First-principles data

Compound  Symmetry  Functional  Highest O NQR frequency [MHz]
RhInBa2O6  Fm-3m  r2SCAN  2.11